{"compound": "orthorhombic MgGeO3 (magnesium metagermanate)", "space_group": "Pbca", "system": "native O interstitial", "method": "r2SCAN with HSE06 band edges", "zero-phonon energy for hole capture at a centre of charge -1 [eV]": 2.50, "reorganization energy for hole capture by the q = -1 defect [eV]": 1.68, "luminescence band maximum for radiative capture of a hole by the defect with charge -1 [eV]": 0.82, "emission bandwidth at 300 K for hole capture by a center of charge -1 [eV]": 0.73}
{"compound": "skutterudite iridium triarsenide", "system": "self-trapped hole", "method": "r²SCAN", "remark": "no self-trapped carrier was found", "polaron binding energy [eV]": 0.00}